At the DFT-PBE level, monoclinic Hf2SbS5Br (space group Pc) shows a density of 3.66 g/cm³, an energy above competing phases of 36 meV/atom and a cohesive energy of 4.74 eV/atom. At the DFT (r2SCAN) level, monoclinic Be2PN3 (space group Cc) shows a density of 3.23 g/cm³, an energy above competing phases of -163 meV/atom and a cohesive energy of 5.39 eV/atom. At the DFT (r2SCAN) level, MgFeO3 (space group R3) shows a density of 4.42 g/cm³, an energy above competing phases of 29 meV/atom and a cohesive energy of 5.01 eV/atom. According to DFT-PBE, tetragonal Ti5Sn2Si (space group I4/mcm) has a density of 5.94 g/cm³, an energy above competing phases of -28 meV/atom, a cohesive energy of 5.19 eV/atom and a states at Fermi level of 0.83 per eV per atom. At the r2SCAN+rVV10 level, CdFeS2 (space group I-42d) shows a density of 4.40 g/cm³, an energy above competing phases of 57 meV/atom and a cohesive energy of 3.70 eV/atom. According to DFT (r2SCAN), orthorhombic Cs3InSn4 (space group Cmcm) has a density of 4.15 g/cm³, an energy above competing phases of 38 meV/atom and a cohesive energy of 2.50 eV/atom. According to r2SCAN+U, tetragonal MnCrSbO6 (space group P42nm) has a density of 5.83 g/cm³ and an energy above competing phases of 5 meV/atom. According to r2SCAN+U, tetragonal SrFeO4 (space group I41/a) has a density of 4.18 g/cm³. At the r2SCAN+rVV10 level, monoclinic CoMnSe2 (space group Pc) shows a density of 5.12 g/cm³, an energy above competing phases of 93 meV/atom and a cohesive energy of 3.99 eV/atom. According to DFT (r2SCAN), triclinic BaMgCo2O6 (space group P-1) has a density of 4.75 g/cm³, an energy above competing phases of 99 meV/atom and a cohesive energy of 4.90 eV/atom. According to DFT-PBE, cubic Sc3Si (space group Pm-3m) has a density of 3.36 g/cm³, an energy above competing phases of 158 meV/atom, a cohesive energy of 4.59 eV/atom and a states at Fermi level of 1.50 per eV per atom. According to DFT (r2SCAN), K2AlNbO5 (space group P-6m2) has a density of 3.34 g/cm³, an energy above competing phases of 42 meV/atom and a cohesive energy of 5.63 eV/atom. At the r2SCAN+rVV10 level, trigonal Pb2GaO3Br (space group P3) shows a density of 6.57 g/cm³, an energy above competing phases of 121 meV/atom and a cohesive energy of 4.21 eV/atom. At the DFT (r2SCAN) level, antifluorite Mg2C (no spin) shows a density of 2.53 g/cm³ and a cohesive energy of 3.52 eV/atom. As measured, Mg2C (cubic, Fm-3m) has a density of 2.503 g/cm³. At the DFT-PBE level, monoclinic Cs2Ba2Cr3F12 (space group C2/m) shows a density of 4.46 g/cm³, an energy above competing phases of 150 meV/atom and a cohesive energy of 4.51 eV/atom. At the DFT (r2SCAN) level, rhombohedral TlBO2 (space group R32) shows a density of 5.77 g/cm³, an energy above competing phases of 79 meV/atom and a cohesive energy of 5.38 eV/atom.